[transition-state theory on optB88-vdW//r2SCAN+rVV10] bare W(110) surface, ZrCl4 adsorbed on a full inhibitor layer of butanethiol (bound by BuSH → C4H9S* + ½ H2; 6.1 per nm²), less one molecule per cell,, 1.48 nm² cell (remark: not checked against measurements; it binds more strongly between the inhibitors; rates may be too high at low temperature; the reference layer relaxed to a lower form; with estimated vibrations): Arrhenius activation energy of molecular desorption at 250 °C = 0.52 eV, log10 of the molecular desorption rate constant in s⁻¹ at 150 °C = 10.2, log10 of the molecular desorption rate constant in s⁻¹ at 250 °C = 11.4, log10 of the molecular desorption rate constant in s⁻¹ at 350 °C = 12.2
[transition-state theory on rev-vdW-DF2//r2SCAN+rVV10] bare Co(0001) surface, HfCl4 adsorbed on a full inhibitor layer of trimethoxy(propyl)silane (bound by Si(nPr)(OMe)3 → SiC6H15O3* + ½ H2; 1.4 per nm²), 1.47 nm² cell (remark: not checked against measurements; the inhibitors move aside, over an unknown barrier; with estimated vibrations): Arrhenius activation energy of molecular desorption at 250 °C = 2.03 eV, log10 of the molecular desorption rate constant in s⁻¹ at 150 °C = -7.9, log10 of the molecular desorption rate constant in s⁻¹ at 250 °C = -3.2, log10 of the molecular desorption rate constant in s⁻¹ at 350 °C = -0.1
[transition-state theory on optB88-vdW//r2SCAN+rVV10] non-crystalline HfO₂ with an areal fluorine density of 6.7 atoms nm⁻², MoCl5 adsorbed on a full inhibitor layer of butanethiol (bound by BuSH + F* → C4H9S* + HF; 4.2 per nm²), less one molecule per cell,, 1.19 nm² cell (remark: not checked against measurements; one patch of a glass that a learned potential made; the slab has a lower form; with estimated vibrations): Arrhenius activation energy of molecular desorption at 400 °C = 1.11 eV, log10 of the molecular desorption rate constant in s⁻¹ at 250 °C = 7.8, log10 of the molecular desorption rate constant in s⁻¹ at 400 °C = 10.3, log10 of the molecular desorption rate constant in s⁻¹ at 550 °C = 11.8
[transition-state theory on r2SCAN+rVV10] bare W-terminated (0001) surface of WC, MoF6 adsorbed, 0.88 nm² cell (remark: not checked against measurements): Arrhenius activation energy of molecular desorption at 250 °C = 2.68 eV, log10 of the pre-exponential factor for molecular desorption in s⁻¹ at 250 °C = 15.8, log10 of the molecular desorption rate constant in s⁻¹ at 150 °C = -16.1, log10 of the molecular desorption rate constant in s⁻¹ at 250 °C = -10.0, log10 of the molecular desorption rate constant in s⁻¹ at 350 °C = -5.9, log10 of the molecular desorption rate constant in s⁻¹ at 450 °C = -2.9